Computed values

[PBEsol on HSE06 geometries] monoclinic HfO2 [P21/c], Zr replacing Hf paired with Cu in an interstitial position, charge 0, spin 1/2, about C1 symmetry, nucleus: Zr with 7 O at 2.10 to 2.32 Å and 1 Cu at 2.55 Å, part of the defect and with the most spin (remark: hardly checked against measurements for such a metal; this charge is never the stable one; the orbital term is left out, and may be large; the isotropic part lacks core polarization): ⁹¹Zr anisotropic hyperfine coupling constant b (A∥ = a + 2b) = -12.0 MHz
[r2SCAN+rVV10] HfO2 (polar orthorhombic Pca2₁) doped with Sr on 3.12% of the cation sublattice and charge-balanced by vacancies on 1.56% of O sites, (001) film, +2% epitaxial strain, one Hf31SrO63 SQS supercell: average bond length of Sr = 2.456 Å
[r2SCAN] vacancy-compensated Y-doped HfO2 (monoclinic, P21/c) with 6.25% Y on cation sites and 1.56% vacancies on O sites, in-plane lattice fixed to the polar phase's (001) plane at +1% biaxial strain, most stable orientation of this phase, one Hf30Y2O63 special quasirandom structure (remark: not checked against measurements): total energy relative to the ferroelectric orthorhombic (Pca2_1) film = -44.7 meV per formula unit
[r2SCAN] indium zinc oxide (amorphous, 5 In per 1 Zn), In atom (bonded to 5 O; to 6 O without the defect; 2.44 Å from the defect) at an O vacancy holding one H (charge +1; as H on metal; the missing O was bonded to 3 In; nearest metals In at 2.1 Å, In at 2.3 Å, In at 2.4 Å, Zn at 3.1 Å and In at 3.8 Å) (remark: not checked against measurements; a learned potential made the glass; without the cell's charged background, about 0.2 eV higher per unit of positive charge; with the core hole its sign may differ): In 1s binding energy shift without final-state effects, relative to the In average in the defect-free film = 0.37 eV, initial-state ΔBE(In 1s) vs. the same atom without the defect = 0.36 eV
[rev-vdW-DF2] Pt(C2H4)F5 on Pt(111) (remark: some starts fell apart, so it may be short-lived): minimum adsorbate–surface F–Pt distance = 2.20 Å, longest intra-adsorbate Pt-C bond length = 2.17 Å, C-C bond length of the adsorbed species = 1.39 Å, longest intra-adsorbate Pt-F bond length = 2.02 Å
[PBEsol ΔSCF on r2SCAN geometries] 4H-SiC, Cl replacing C paired with P replacing Si, 4H polytype, charge +2, on the C site with 4 Si at 1.89 Å and the Si site with 4 C at 1.89 to 1.90 Å, atom: P with 3 C at 1.80 to 1.81 Å and 2 Si at 2.42 to 2.44 Å, part of the defect (remark: such values missed their lab check, which had only other elements): P 2p core-level shift with respect to P_Si in the +1 charge state = -1.43 eV
[HSE06 on r2SCAN geometries] amorphous In-Ga-Zn oxide (In:Ga:Zn = 1:2:1), O atom (bonded to 1 In and 3 Ga at 1.93 to 2.26 Å), defect-free, quenched sample 6 (remark: such values missed their lab check; a learned potential made the glass): electric quadrupole coupling constant C_Q of the O-17 nucleus = 2.23 MHz
[r2SCAN + one-dimensional multiphonon theory with HSE06 coupling] HfZrO4 [Pc], S on O's site, on the O site with 1 Hf + 2 Zr neighbours at a mean 2.11 Å, net spin 0 μB at charge 0 and 1 μB at charge -1, in a metastable form at charge 0 (remark: from an extrapolated curve; such values missed their lab check badly, and real capture can be far faster): electron capture cross-section σ_n at 300 K via direct multiphonon emission, defect charge q = 0 before capture = 6.3e-16 cm²
[r2SCAN] BN [P63mc], (10-10) cleavage, WZ, layer spacing at cut 1.47 Å, both faces B–N terminated: bonds cut per unit area of the cleavage plane = 18.7 per nm², P-wave modulus perpendicular to the plane = 973 GPa
[ωB97X-D3(BJ)] the transition state of the gas-phase ligand exchange Ru(dmpd)2 + AlCl3 → Ru(dmpd)Cl + Al(dmpd)Cl2, singlet path, step 1 of 2; dmpd: 2,4-dimethylpentadienyl: imaginary frequency ν‡ (absolute value) = 76 cm^-1, total Hirshfeld charge of the reactant 1 fragment = 0.43 e
[rev-vdW-DF2//r2SCAN+rVV10] H-covered AlN(000-1), reaction SiH2Cl2(g) + H* → SiH2Cl* + HCl(g) (exchange with a surface group; the molecule's Cl atom bonds to the surface group's H atom, and the rest of the molecule stays on the surface) at a surface N atom, H on three top atoms in four, 1.00 nm² cell (remark: not checked against measurements): reactant E_ad (negative for exothermic adsorption) = -1.51 eV, net energy change from isolated reactants to isolated products = 0.17 eV, E(adsorbed products before desorption) − E(separated reactants) = -0.11 eV, desorption energy E_des of the gaseous product = 0.28 eV
[r2SCAN] AuAl2 [Fm-3m], Mo migration by the vacancy mechanism, on Al's site, paired with a vacancy of Al, rich limits set by the pure elements or spontaneous vacancies, ignoring other compounds (remark: this method missed its lab check; may not be converged with the cell's size; diffusion in real samples may be far faster): E_a for diffusion, equilibrium c_v, Au-rich = 2.18 eV, E_a for diffusion, equilibrium c_v, Al-rich = 2.91 eV